First-principles data

amorphous SiO2 with 4.1 OH per nm², carrying the product of O-H* + Ru(EtCp)(dmpd) → O-Ru(EtCp)* + Hdmpd, reaction Ru(EtCp)* + H2 → RuH* + EtCpH, 1.45 nm² cell, gas at 10 Pa
functional: transition-state theory on ωB97M-V//r²SCAN+rVV10
remark: not checked against measurements; a structure isn't fully relaxed; one patch of a glass that a learned potential made; the precursor's own reaction is doubtful; the reference surface isn't in its lowest form; the reference surface relaxed to a lower form; the slab has a lower form; with estimated vibrations
Arrhenius-form activation energy for release of the gaseous product from the surface at 250 °C: 3.22 eV
log10 of the rate coefficient for desorption of the gaseous product in s⁻¹ at 250 °C: -11.7

amorphous InGaZnO₄ (a-InGaZnO₄), Ga atom (neighbours O at 1.81, 1.81 and 1.86 Å; nearest metal Ga at 3.16 Å; 1.88 Å from the defect) with the most spin in its sphere at an O vacancy (charge +1; the missing O was bonded to 2 In and 1 Ga; nearest metals In at 1.7 Å, Ga at 1.9 Å, In at 2.3 Å, Ga at 3.7 Å and Ga at 3.7 Å)
functional: LAK on r²SCAN geometries
remark: not checked against measurements; a learned potential made the glass; the isotropic part lacks core polarization; this form is never the stable one in HSE06
⁶⁹Ga Fermi-contact hyperfine constant: 808 MHz
smallest-magnitude ⁶⁹Ga A-tensor principal value: 756 MHz
intermediate-magnitude principal component of the gallium-69 hyperfine interaction: 758 MHz
principal value of A(⁶⁹Ga) with the largest magnitude: 908 MHz

OH-terminated a-HfO₂ (6.7 OH/nm² before exposure) after taking up 6.7 HCl/nm², 1.20 nm² cell
functional: r²SCAN+rVV10
remark: a rebuilt layer, which a real surface needn't reach; one patch of a glass that a learned potential made
mean Bader charge before the modification, lifted surface Hf bonded to 3 Cl of the added atoms: 2.74 e
Bader charge after modification (mean), lifted surface Hf bonded to 3 added Cl: 2.63 e
average pre-modification Hf–O bond distance over the unbroken backbonds of lifted surface Hf coordinated to 3 added Cl: 2.046 angstrom
average post-modification Hf–O bond distance over the unbroken backbonds of lifted surface Hf coordinated to 3 added Cl: 2.070 angstrom